Pt7Cu (space group Fm-3m) by r²SCAN => ε1 at 633 nm -22, imaginary relative permittivity (2nk) at 633 nm 21
AuInPdZn (space group F-43m) by r²SCAN => ε1 at 633 nm -4.5, imaginary relative permittivity (2nk) at 633 nm 3.6